DFT results

orthorhombic WTe2 was studied in PBE, where its spin contribution to the W magnetic moment equals 0.00 μ_B. Within vdW-DF2, W10O29 (P2/m) is found to have a spin contribution to the W magnetic moment of 0.00 μ_B.